Computed values

[DFT (r2SCAN)] LaFe2CAs (Cmcm): shear elastic modulus = 65 GPa, Young's modulus (Y) = 159 GPa